Simulation summary

QSGW gives trigonal Li$_6$TeS$_2$ (space group P$\bar{3}$m1, No. 164) a calculated band gap of 4.10 eV.
hybrid DFT (HSE06) predicts that TmYO2Cl2 (space group P3m1) (remark: 4f levels left out) has a calculated band gap of 5.82 eV.
r²SCAN+rVV10 predicts that rhombohedral SnBi$_6$Sb$_2$Se (space group R3m, No. 160) has a calculated band gap of 0.00 eV.
hybrid DFT (HSE06) predicts that monoclinic InAlO$_3$ (space group C2/m, No. 12) has a calculated band gap of 4.31 eV.